DFT results

Within RPBE + Boltzmann transport, rock-salt TaC in Fm-3m (remark: the same calculation in r2SCAN missed its lab check; the phonons aren't converged) is found to have a phonon-limited electrical resistivity at 295 K of 18.4 micro-ohm cm and a phonon-limited electrical resistivity at 373 K of 23.9 micro-ohm cm.

Within r2SCAN + Boltzmann transport, rock-salt TiN in Fm3̄m, cubic (remark: this method missed its lab check) is found to have a phonon-limited electrical resistivity at 295 K of 16.4 micro-ohm cm and a phonon-limited electrical resistivity at 373 K of 22.2 micro-ohm cm.